Simulation summary

SiC in F-43m, Nb on Si's site at the C core of the 90° Shockley partial, Burgers vector 1/6⟨112⟩, line along ⟨110⟩, glide plane (111), core structure: glide set, with the double-period reconstruction, one defect per 12.3 Å of line by HSE06 on r²SCAN geometries (remark: the same calculation in r2SCAN missed its lab check in Si) -> binding energy to the dislocation in charge state +1 (positive = attractive) 0.97 eV
Si (silicon) in Fd-3m, no. 227, Hf_Si at the perfect screw dislocation, Burgers vector 1/2⟨110⟩, line along ⟨110⟩, core structure: glide set, reconstructed with a double period, one defect per 15.4 Å of line by dielectric-dependent r²SCAN hybrid on r²SCAN geometries (remark: the same calculation in r2SCAN missed its lab check) -> binding energy to the dislocation in charge state 0 (positive = attractive) 1.66 eV
Ge (germanium) in Fd-3m, no. 227, Pb_Ge at the perfect screw dislocation, Burgers vector 1/2⟨110⟩, line along ⟨110⟩, core structure: glide set, reconstructed with a double period, one defect per 16.1 Å of line by r2SCAN (remark: this method missed its lab check in Si; the clean core has a lower form, which was corrected for) -> dislocation binding energy for a Fermi level 0.05 eV above the valence band maximum, positive if attractive 0.34 eV, dislocation binding energy for a Fermi level 0.15 eV above the valence band maximum, positive if attractive 0.34 eV
GaN (gallium nitride) in P6_3mc, no. 186, P substituting for N at an a-type threading edge dislocation (TED), Burgers vector 1/3⟨11-20⟩, line along [0001], glide plane (1-100), core structure: 8 ring, one defect per 10.4 Å of line by HSE06 on r²SCAN geometries (remark: the same calculation in r2SCAN missed its lab check in Si; the clean core has a lower form, which was corrected for; the core shifts or is rebuilt, so it depends on the defects' spacing) -> dislocation binding energy for a Fermi level 0.65 eV above the valence band maximum, positive if attractive 4.61 eV, dislocation binding energy for a Fermi level 2.84 eV above the valence band maximum, positive if attractive 3.73 eV